## aqueous GeH(SiH3)2-SiH3 + OH⁻ reaction (Ge–Si cleavage, SiGe cluster model), 1 M etchant, +3 explicit H2O, direct reaction, no adduct formed
LC-ωPBE-D3(BJ)/SMD//B3LYP-D4 results
remark: this method missed its lab check
Gibbs energy of the reactant complex relative to the separated reactants (25 °C): 30.9 kJ/mol
Gibbs energy of the intermediate relative to the separated reactants (with the bond broken and a new group on the center, 25 °C): 130.9 kJ/mol
Gibbs energy of the second transition state relative to the separated reactants (H transfer, 25 °C): 138.7 kJ/mol
Gibbs energy of the product complex relative to the separated reactants (25 °C): 43.8 kJ/mol